According to r2SCAN meta-GGA, AgAuBaMg₂ [No. 107] has a phonon contribution to the basal-plane electrical resistivity at 300 K of 13.27 μΩ·cm, a ρ_c (phonon-limited, 300 K) of 20.64 μΩ·cm, a λ_ep of 0.284 and an electronic mean free path at T = 300 K of 11.68 nm.
At the r2SCAN meta-GGA level, Al₃Cu₃NbTa [No. 99] shows a phonon contribution to the basal-plane electrical resistivity at 300 K of 31.36 μΩ·cm, a ρ_c (phonon-limited, 300 K) of 70.45 μΩ·cm, a λ_ep of 0.407 and an electronic mean free path at T = 300 K of 4.302 nm.
At the r2SCAN meta-GGA level, V2GaC [R3m] (on the lattice of Ta2GaC) shows a phonon contribution to the basal-plane electrical resistivity at 300 K of 39.10 μΩ·cm, a ρ_c (phonon-limited, 300 K) of 113.9 μΩ·cm, a λ_ep of 0.460 and an electronic mean free path at T = 300 K of 3.123 nm.
According to r2SCAN meta-GGA, MoRu₅ [No. 189] has a phonon contribution to the basal-plane electrical resistivity at 300 K of 14.75 μΩ·cm, a ρ_c (phonon-limited, 300 K) of 16.03 μΩ·cm, a λ_ep of 0.452 and an electronic mean free path at T = 300 K of 5.881 nm.
At the r2SCAN meta-GGA level, Ga₂HfMg [No. 123] shows a phonon contribution to the basal-plane electrical resistivity at 300 K of 11.06 μΩ·cm, a ρ_c (phonon-limited, 300 K) of 9.314 μΩ·cm, a λ_ep of 0.286 and an electronic mean free path at T = 300 K of 13.90 nm.
At the r2SCAN meta-GGA level, AgCuY [No. 107] shows a phonon contribution to the basal-plane electrical resistivity at 300 K of 13.24 μΩ·cm, a ρ_c (phonon-limited, 300 K) of 15.82 μΩ·cm, a λ_ep of 0.249 and an electronic mean free path at T = 300 K of 11.56 nm.
According to DFT (PBEsol), V4SiC2S [P-6m2] (on the lattice of Ti4SiC2S) has a phonon contribution to the basal-plane electrical resistivity at 300 K of 39.44 μΩ·cm, a ρ_c (phonon-limited, 300 K) of 107.2 μΩ·cm, a λ_ep of 0.678 and an electronic mean free path at T = 300 K of 2.389 nm.
According to DFT (PBEsol), D022 Al₃Ti has a phonon contribution to the basal-plane electrical resistivity at 300 K of 9.634 μΩ·cm, a ρ_c (phonon-limited, 300 K) of 10.42 μΩ·cm, a λ_ep of 0.161 and an electronic mean free path at T = 300 K of 15.42 nm. Experiment gives Al3Ti (I4/mmm) a resistivity of 20 μΩ cm (film, approximate value).